DFT results

Crystal, Symmetry, System, Method, Remark, Result
ZnInGaO4 (indium gallium zinc oxide), No. 160, "substitutional Co on the Zn site, ordered model, neutral, 3 unpaired electrons, 1e20 defects/cm³, averaged over directions", PBEsol (partly with r2SCAN force constants) + T-matrix and Boltzmann transport, "the same calculation in r2SCAN missed its lab check; leaves out scattering by the defect's spin or reorientation; the real, disordered material conducts heat much less well; sensitive to a small gap between the defect's levels", phonon thermal conductivity kph at 300 K for a Casimir length of 20 nm 5.40 W m-1 K-1; phonon thermal conductivity kph at 300 K for a Casimir length of 100 nm 9.65 W m-1 K-1; phonon thermal conductivity kph at 300 K for a Casimir length of 1000 nm 16.2 W m-1 K-1
splitting of surface-bound SiH3CH3 into adsorbed SiH2CH3 and one hydrogen adatom on the silicon-terminated (112) face of tetragonal WSi2 precovered with 18.5 tungsten atoms per square nanometer, -, 1.24 nm² cell, harmonic transition-state theory on RPBE//rev-vdW-DF2, "the barrier may be far too high, as the path may not begin at the reactant's lowest pose; the layer is metastable; the barrier may be far too high, as the top wasn't joined to the reactant; no saddle, as the path falls straight to the products", common logarithm of the reaction probability per molecule striking the surface from the gas at 300 °C 0.0
the gas-phase abstraction Pt(CH3)2(CO)2 + O → Pt(CH2)(CH3)(CO)2 + OH, -, -, r2SCAN-D4//ωB97X-D3(BJ), the same calculation in ωB97M-V missed its lab check on transition metals' reaction enthalpies, ΔH of reaction at 298 K -47.7 kJ mol⁻¹
hydroxylated α-Al2O3(0001) (15.3 bridging OH/nm²), -, "band of the bend of OH bonded to two Al (the 2nd highest in wavenumber of 3 such; one mode per cell) at the reacting site after the step O-H* + O-Hf(OH)3* → (O)2Hf(OH)2* + H2O (earlier: HfCl4 binds at O-H and loses Cl as HCl, then H2O replaces the grafted group's Cl with OH, releasing HCl (three times)), 1.4 nm² cell", rev-vdW-DF2, such values missed their lab check in r2SCAN+rVV10; the product may have lower forms, harmonic frequency 924 1/cm
MgO (magnesia), -, "complex formed by substitutional N on the O site and substitutional Ga on the Mg site, charge 0, C4v symmetry, local vibrational mode: the only one, mainly a stretch of Ga-N", DFT-r2SCAN, may lie within the host's longitudinal optical band, fraction of the mode's kinetic energy localized on the defect's N atom 0.70; mode KE fraction on one Ga (1.92 Å from defect N) 0.03; tilt of the defect N atom's oscillation direction away from ⟨100⟩ 0 deg
Si on Hf's site near the interface of orthorhombic Hf0.5Zr0.5O2(100) on amorphous SiO2, -, "6.3 Å into the orthorhombic Hf0.5Zr0.5O2 from interface 1, at a site bonded to 7 O", DFT-HSE06, one site in one model, "spin-only total magnetic moment of the supercell, charge state -2 0.00 μB; d_min of the Si atom (bond to O, q = -2) 1.752 Å; atomic charge of Si in the intrinsic atomic orbital basis, charge state -2 0.78 e"
TiAlN2, I41/amd, "C trapped at a vacancy of Al, C next to 1 N, host N displaced off the lattice sites", DFT-r2SCAN, -, smallest ħω of the three localized C modes in a rigid host lattice 37 meV; second-lowest of the three local vibrational mode energies of C (host atoms fixed) 64 meV; highest C vibrational frequency ħω in the rigid-lattice approximation 182 meV
Se on S's site beside a vacancy of S in the same plane in free-standing monolayer 2H-MoS2, -, -, r2SCAN+rVV10, not checked against measurements, complex binding energy for neutral defects (energy cost of separating the pair) 0.01 eV
intergranular diffusion of H along the Σ9 (221)[1-10] symmetric tilt boundary in fcc Cu, -, -, RPBE, the same calculation in r2SCAN missed its lab check, "ΔE_seg (reference: most stable solute site in bulk Cu, negative = segregation favored) -0.15 eV"
"unsupported orthorhombic SnO2(001) film (α-PbO2 type, Pbcn, 10 cation layers)", -, "indexed on a 4.7 × 5.7 × 5.2 Å cell, bare", one-shot HSE06 on r2SCAN+rVV10 orbitals and geometries, not checked against measurements; the k-mesh can miss a band edge, mean ionization potential (IP) of the top and bottom surfaces 8.39 eV; EA (average of both surfaces) 6.08 eV; calculated E_gap (counting any surface states) 2.3 eV
"HfO2(001) (monoclinic, clean surface)", -, "surface Hf atom (bonded to 4 O, and to 2 F of the adsorbate; 0.8 Å below the adsorbate-free surface's top heavy atom) beside reacted BF3 (split into BF2 (on Hf and O) and F (on Hf)), coverage 0.95 per nm²", r2SCAN on r2SCAN+rVV10 geometries, "the surface is metastable, as it has a lower form; other products may be lower", "ground-state q_Bader(Hf) 2.64 e; Bader charge on core-ionised Hf, counting the hole's positive charge 2.81 e"
a single Hf adatom on Au(111), -, -, transition-state theory on PBEsol with r2SCAN+rVV10's prefactor, "the same calculation in r2SCAN+rVV10 missed its lab check on barriers; the adatom is metastable, as it's lower once it enters or rearranges the surface; the prefactor is assumed, and may be tenfold off", rate constant kex(25 °C) per path for exchange with a surface atom 4.3e+06 s⁻¹; rate constant kex(100 °C) per path for exchange with a surface atom 6.3e+07 s⁻¹; rate constant kex(250 °C) per path for exchange with a surface atom 1.3e+09 s⁻¹; rate constant kex(400 °C) per path for exchange with a surface atom 7.4e+09 s⁻¹